Simulation summary

YbMn2Sn2 (I4/mmm) by MACE-MPA-0 (machine-learned potential) (remark: not the ground state; without LO-TO splitting) -> top zone-centre optical mode 182 cm-1
ZrPdCuIn (F-43m) by PET-OMat-S (machine-learned potential) (remark: without LO-TO splitting) -> top zone-centre optical mode 170 cm-1
KTiF2Cl2 (P4/mmm) by MACE-MPA-0 (machine-learned potential) (remark: without LO-TO splitting) -> top zone-centre optical mode 420 cm-1
V2ZrTaW4Si4 (Amm2) by GGA-PBEsol (remark: without LO-TO splitting) -> top zone-centre optical mode 477 cm-1
Mg2PbSnSe4 (P2/m) by PET-OMat-S (machine-learned potential) (remark: without LO-TO splitting) -> top zone-centre optical mode 217 cm-1
half-Heusler YNiBi, -1% biaxial strain in the (001) plane by optB88-vdW (remark: without LO-TO splitting) -> top zone-centre optical mode 184 cm-1
Sc6AgTeSe (P-62m) by MACE-MPA-0 (machine-learned potential) (remark: without LO-TO splitting) -> top zone-centre optical mode 227 cm-1
Al5P2As3 (I-4m2) by GFN1-xTB (tight binding) (remark: without LO-TO splitting) -> top zone-centre optical mode 410 cm-1
V4Fe7RhSi4 (P-43m) by r²SCAN (remark: doubtful; without LO-TO splitting) -> top zone-centre optical mode 378 cm-1
Ru9Ni (P-6m2) by GFN1-xTB (tight binding) (remark: without LO-TO splitting) -> top zone-centre optical mode 223 cm-1
CSe2 (P42/mnm), at 6 GPa by DFT-LDA (remark: without LO-TO splitting) -> top zone-centre optical mode 1298 cm-1
Cd2Zn4Se3S3 (P1) by Stillinger-Weber (force field) (remark: without LO-TO splitting) -> top zone-centre optical mode 441 cm-1
UAl2 (Fd-3m) by PET-OMat-S (machine-learned potential) (remark: without LO-TO splitting) -> top zone-centre optical mode 423 cm-1
LaSH (P-6m2) by r²SCAN (remark: without LO-TO splitting) -> top zone-centre optical mode 1097 cm-1
Nb4Ru5Cu (C2/m) by PET-MAD-S 1.6 (machine-learned potential) (remark: without LO-TO splitting) -> top zone-centre optical mode 239 cm-1
Sc2AlSb (Cmcm) by GGA-PBEsol (remark: without LO-TO splitting) -> top zone-centre optical mode 347 cm-1
GeHgS2 (P3m1) by GGA-PBEsol (remark: without LO-TO splitting) -> top zone-centre optical mode 393 cm-1
AuCu2Li (I-4m2) by PET-MAD-S 1.6 (machine-learned potential) (remark: without LO-TO splitting) -> top zone-centre optical mode 403 cm-1
In2Ge (Fm-3m) by WC (remark: without LO-TO splitting) -> top zone-centre optical mode 120 cm-1
Rb2FeSe2 (Ibam) by PET-OMat-S (machine-learned potential) (remark: without LO-TO splitting) -> top zone-centre optical mode 217 cm-1
Sn2Zn2SeTe3 (Cmmm) by PET-OMAD-S (machine-learned potential) (remark: without LO-TO splitting) -> top zone-centre optical mode 144 cm-1
Na4Al3Ge (Pmm2) by PET-OMAD-S (machine-learned potential) (remark: without LO-TO splitting) -> top zone-centre optical mode 334 cm-1
Rh3Ni5 (I-4m2) by r²SCAN (remark: doubtful; without LO-TO splitting) -> top zone-centre optical mode 258 cm-1
BeO (P42/mnm), +1% biaxial strain in the (001) plane by r²SCAN (remark: without LO-TO splitting) -> top zone-centre optical mode 983 cm-1; vs measured: unstrained BeO (bromellite, P63mc): highest zone-centre phonon = 1097 cm⁻¹ (Raman)
L12 YAl3 by r²SCAN (remark: without LO-TO splitting) -> top zone-centre optical mode 304 cm-1
TaV5C4 (P4/m) by HSE (remark: without LO-TO splitting) -> top zone-centre optical mode 653 cm-1
Mn4HgO5 (I4/m) by SevenNet-0 (machine-learned potential) (remark: without LO-TO splitting) -> top zone-centre optical mode 519 cm-1
NiCu2Al4 (Cmmm) by HSEsol (remark: without LO-TO splitting) -> top zone-centre optical mode 379 cm-1
Ni5CuGe2 (R-3m) by GGA-PBEsol (remark: without LO-TO splitting) -> top zone-centre optical mode 260 cm-1
Nb4Ga3Al (Pmm2) by GGA-PBEsol (remark: without LO-TO splitting) -> top zone-centre optical mode 421 cm-1
Sr3Bi2S4Te2 (R-3m) by rVV10 (remark: without LO-TO splitting) -> top zone-centre optical mode 260 cm-1
CeIrAl4Ge2 (P4/mmm) by PET-OMat-S (machine-learned potential) (remark: without LO-TO splitting) -> top zone-centre optical mode 369 cm-1